LAK on r2SCAN geometries run on amorphous InGaZnO4, In atom (bonded to 5 O; 3.41 Å from the defect) at interstitial H (charge -1; as a hydroxyl; nearest metals Ga at 2.5 Å, In at 2.6 Å, Zn at 2.8 Å, Zn at 2.9 Å and In at 3.1 Å) (remark: such values missed their lab check, which had only other elements; a learned potential made the glass; it may ionize in a larger cell; metals trap two of the electrons, and in HSE06 such forms are almost never as stable as charge +1; the sign means little, as η is near 1) finished: ¹¹⁵In quadrupolar coupling constant C_Q = -161 MHz
LAK on r2SCAN geometries run on amorphous 4:2:3 indium-gallium-zinc oxide, In atom (bonded to 5 O; 3.75 Å from the defect) at interstitial H (charge +1; as a hydroxyl; nearest metals Zn at 2.4 Å, In at 2.5 Å, Zn at 2.5 Å, In at 2.6 Å and In at 2.6 Å) (remark: such values missed their lab check, which had only other elements; a learned potential made the glass; the sign means little, as η is near 1) finished: ¹¹⁵In quadrupolar coupling constant C_Q = -173 MHz
HSE06 on r2SCAN geometries run on amorphous 1:1:2 indium-gallium-zinc oxide, In atom (bonded to 6 O; 3.62 Å from the defect) at interstitial H (charge -1; as H on metal; nearest metals Zn at 1.7 Å, Ga at 1.7 Å, Zn at 2.9 Å, Zn at 3.0 Å and In at 3.3 Å) (remark: such values missed their lab check, which had only other elements; a learned potential made the glass; usually not the lowest form at this charge; includes a lasting rearrangement of the glass) finished: ¹¹⁵In quadrupolar coupling constant C_Q = -188 MHz
r²SCAN run on amorphous 5:1:3 indium-gallium-zinc oxide, In atom (bonded to 5 O; 2.68 Å from the defect) at interstitial H (charge +1; as a hydroxyl; nearest metals Zn at 2.2 Å, Ga at 2.5 Å, In at 2.7 Å, In at 2.7 Å and In at 2.7 Å) (remark: such values missed their lab check, which had only other elements; a learned potential made the glass; the structure isn't a minimum in HSE06) finished: ¹¹⁵In quadrupolar coupling constant C_Q = 104 MHz, quadrupolar asymmetry parameter ηQ = 0.88
r²SCAN run on amorphous 2:2:1 indium-gallium-zinc oxide, In atom (bonded to 5 O at 2.05 to 2.32 Å), non-defective cell, melt-quench realization 4 (remark: such values missed their lab check, which had only other elements; a learned potential made the glass) finished: ¹¹⁵In quadrupolar coupling constant C_Q = -281 MHz, quadrupolar asymmetry parameter ηQ = 0.74
LAK on r2SCAN geometries run on amorphous In-Ga-Zn oxide (In:Ga:Zn = 2:1:1), In atom (with a share of the trapped electrons; neighbours O at 2.09, 2.13, 2.21 and 2.22 Å; nearest metal In at 2.84 Å; 2.54 Å from the defect) at interstitial H (charge -1; as a hydroxyl; nearest metals Ga at 2.4 Å, In at 2.5 Å, In at 2.6 Å, Zn at 2.7 Å and In at 3.0 Å) (remark: such values missed their lab check, which had only other elements; a learned potential made the glass; it may ionize in a larger cell; metals trap two of the electrons, and in HSE06 such forms are almost never as stable as charge +1) finished: ¹¹⁵In quadrupolar coupling constant C_Q = 212 MHz, quadrupolar asymmetry parameter ηQ = 0.72
HSE06 on r2SCAN geometries run on amorphous In-Ga-Zn oxide (In:Ga:Zn = 2:1:3), In atom (bonded to 6 O at 2.12 to 2.30 Å), defect-free, quenched sample 1 (remark: such values missed their lab check, which had only other elements; a learned potential made the glass) finished: ¹¹⁵In quadrupolar coupling constant C_Q = 125 MHz
r²SCAN run on amorphous In-Ga-Zn oxide (In:Ga:Zn = 1:1:4), In atom (bonded to 4 O; to 5 O without the defect; 3.71 Å from the defect) at an O vacancy (charge +2; the missing O was bonded to 4 Zn; nearest metals Zn at 2.0 Å, Zn at 2.1 Å, Zn at 2.2 Å, Zn at 2.8 Å and Zn at 3.3 Å) (remark: such values missed their lab check, which had only other elements; a learned potential made the glass; the sign means little, as η is near 1) finished: ¹¹⁵In quadrupolar coupling constant C_Q = 225 MHz, quadrupolar asymmetry parameter ηQ = 0.94
LAK on r2SCAN geometries run on amorphous ternary oxide containing indium and zinc in a mole ratio of 1 to 1, In atom (bonded to 6 O; to 5 O without the defect; 2.89 Å from the defect) at interstitial H (charge +1; as a hydroxyl; nearest metals In at 2.6 Å, Zn at 2.6 Å, In at 2.7 Å, In at 2.9 Å and In at 3.0 Å) (remark: such values missed their lab check, which had only other elements; a learned potential made the glass; includes a lasting rearrangement of the glass) finished: ¹¹⁵In quadrupolar coupling constant C_Q = -147 MHz
r²SCAN run on amorphous In-Zn oxide (In:Zn = 5:1), In atom (bonded to 7 O; to 6 O without the defect; 3.19 Å from the defect) at an O vacancy holding one H (charge -1; as H on metal; the missing O was bonded to 3 In; nearest metals In at 1.9 Å, In at 2.0 Å, In at 2.4 Å, In at 2.7 Å and Zn at 4.0 Å) (remark: such values missed their lab check, which had only other elements; a learned potential made the glass; the structure isn't a minimum in HSE06; it may ionize in a larger cell; metals trap two of the electrons, and in HSE06 such forms are almost never as stable as charge +1) finished: ¹¹⁵In quadrupolar coupling constant C_Q = 214 MHz, quadrupolar asymmetry parameter ηQ = 0.54
LAK on r2SCAN geometries run on amorphous In2O3, In atom (bonded to 6 O at 2.06 to 2.32 Å), non-defective cell, melt-quench realization 3 (remark: such values missed their lab check, which had only other elements; a learned potential made the glass) finished: ¹¹⁵In quadrupolar coupling constant C_Q = -277 MHz
HSE06 on r2SCAN geometries run on amorphous In-Ga oxide (In:Ga = 2:1), In atom (bonded to 5 O at 2.08 to 2.27 Å), defect-free, quenched sample 1 (remark: such values missed their lab check, which had only other elements; a learned potential made the glass) finished: ¹¹⁵In quadrupolar coupling constant C_Q = 207 MHz